We ran GGA-PBEsol on In_{Pd} in Y₃Pd₂Al₇ in R-3m (substitution level 1/8) and found that its density of states N(E) averaged over approximately E_F ± 0.4 eV is 0.463 states/eV per atom.
We ran HSE on Fe substituting for Mo in TiMo2TaS8 in P-6m2 (1 in 6) (remark: doubtful: the cells may be in different spin or electronic states, so their differences needn't come from the stated change) and found that its density of states N(E) averaged over approximately E_F ± 0.4 eV is 0.205 states/eV per atom.
We ran GGA-PBEsol on neutral Zr_{Cu} in MgZr₄Cu in P4/mmm (24-atom supercell) and found that its density of states N(E) averaged over approximately E_F ± 0.4 eV is 1.015 states/eV per atom.
When Rb_{Ba} in Ba₂Ti₆O₁₃ in C2/m (substitution level 1/4) is calculated with HSE, the density of states N(E) averaged over approximately E_F ± 0.4 eV is 0.116 states/eV per atom.
We ran HISS on neutral Ge_{Sn} (site 3 of 5) in Si₆GeSn₅ in Cm (36-atom supercell) and found that its density of states N(E) averaged over approximately E_F ± 0.4 eV is 0.038 states/eV per atom.
We ran BLYP on neutral Cu_{Zr} in ZrTiCu₂Si₄ in P4mm (32-atom supercell) and found that its density of states N(E) averaged over approximately E_F ± 0.4 eV is 0.376 states/eV per atom.
When La_{Y} (4-fold site) in Y₃Si₂ in P4/mbm (substitution level 1/18) is calculated with GGA-PBEsol, the density of states N(E) averaged over approximately E_F ± 0.4 eV is 0.862 states/eV per atom.
We ran HSEsol on Co₂ZrSi₂ in I4/mmm and found that its density of states N(E) averaged over approximately E_F ± 0.4 eV is 0.300 states/eV per atom.